Computed values

[r2SCAN+rVV10] 2H-WSe2 in P63/mmc, Rh on W's site: distance from the Rh atom to its nearest neighbour, Se (charge +1) = 2.45 Å, displacement of the Rh atom from the lattice site (charge +1) = 0.24 Å, distance from the Rh atom to its nearest neighbour, Se (charge -1) = 2.40 Å, displacement of the Rh atom from the lattice site (charge -1) = 0.60 Å